First-principles data

We ran HISS on a near-interface Si dangling bond (three O neighbours) with an extra Br, SiO2 on Si(110) (4.3 Å into the amorphous SiO2 from interface 2) (remark: one site in one model; shallow levels aren't counted; a lower structure may be missing) and found that its stable charge state throughout the Si band gap is 0.00 e.
When P on Si's site near the interface of HfSiO4 on Si(001) (3.2 Å into the Si from interface 1, the upper (001) face of Si against HfSiO4) is calculated with HISS (remark: one site in one model; shallow levels aren't counted), the stable charge state throughout the Si band gap is 1 e.
We ran HSE06 on interstitial H near the Si(001)/Si2N2O interface (4.5 Å into the amorphous Si2N2O from interface 2, bonded to 1 N at charge +1, bonded to 1 N at charge -1) (remark: one site in one model; shallow levels aren't counted; its depth differs with its charge) and found that its stable charge state throughout the Si band gap is 1 e.